First-principles data

formula; symmetry; theory; rigidity modulus [GPa]; Young's modulus of elasticity [GPa]; ν; theoretical density [g cm⁻³]; inverse volume compressibility [GPa]; AU; experiment
Ti8Pd3Ag intermetallic; P4/mmm; r2SCAN; 56.8; 150; 0.32; 6.89; 141; 1.7; -
barium iridium oxide Ba6IrO2; C2/m; r2SCAN+rVV10; 6.4; 16.2; 0.26; 4.48; 9.1; 3.3; -
α-Ti(HPO4)2·H2O; -; r2SCAN+rVV10; 34.6; 76.5; 0.10; 2.72; 31.0; 1.6; density 2.61 g/cm³ (α)
BaCa2LaAg4; R-3m; r2SCAN; 14.6; 38.4; 0.31; 5.80; 32.1; 0.86; -
tantalum iron silicide TaFeSi; Pnma; r2SCAN; 114; 286; 0.26; 10.8; 195; 0.65; -
RhIr2Sn4 intermetallic; R-3m; r2SCAN; 52.0; 139; 0.34; 11.3; 144; 0.98; -
Sc2ZrAl2 intermetallic; Cmcm; r2SCAN; 51.8; 129; 0.25; 3.86; 85.1; 1.7; -
yttrium nickel germanide YNi2Ge2; I4/mmm; r2SCAN; 55.4; 145; 0.31; 7.34; 130; 0.25; -
ZrFe4B; P6/mmm; r2SCAN; 87.0; 223; 0.28; 7.33; 172; 0.02; -
Cs3F6N3O9Sb2; C2/c; r2SCAN; 6.4; 17.0; 0.32; 3.76; 15.2; 0.69; -
calcium yttrium telluride Ca2YTe3; Immm; r2SCAN+rVV10; 30.7; 76.5; 0.25; 5.00; 50.0; 1.3; -
strontium aluminum antimonide Sr6AlSb2; P-62m; r2SCAN+rVV10; 15.3; 39.1; 0.28; 3.93; 29.1; 1.1; -
HfTi3 intermetallic; Pmmn; r2SCAN; 53.1; 138; 0.30; 7.20; 114; 0.02; -
Mg2TiIr5B2; P4/mbm; r2SCAN; 119; 306; 0.29; 13.6; 237; 0.13; -
strontium cobalt tin oxide Sr2CoSnO6; P4/mmm; r2SCAN+U; 95.2; 239; 0.25; 6.01; 161; 0.05; -
VPd5Au2 intermetallic; I4/mmm; r2SCAN; 57.1; 155; 0.35; 13.2; 176; 0.71; -
V6WRu5 intermetallic; Cmmm; r2SCAN; 115; 301; 0.30; 10.1; 256; 0.03; -
C12H13CdNO6S2; P2_1; r2SCAN+rVV10; 6.0; 15.8; 0.32; 2.04; 14.3; 2.6; -
lanthanum nickel rhenium oxide La5NiRe3O16; P-1; r2SCAN+U; 62.0; 164; 0.32; 8.09; 152; 0.28; -
Cr3Fe intermetallic; Pm-3n; r2SCAN; 108; 239; 0.11; 7.29; 102; 0.26; -
Pd6AuIn8 intermetallic; R-3; r2SCAN; 35.7; 96.4; 0.35; 9.80; 108; 0.51; -
Ba3Pt2Au intermetallic; Cmmm; r2SCAN; 18.0; 47.8; 0.33; 9.53; 46.0; 0.20; -
AlGeO5Y; Pbam; r2SCAN; 107; 273; 0.27; 5.27; 196; 0.14; -
calcium cobalt silicide Ca3Co4Si4; I-43m; r2SCAN; 62.5; 158; 0.27; 4.37; 113; 0.03; -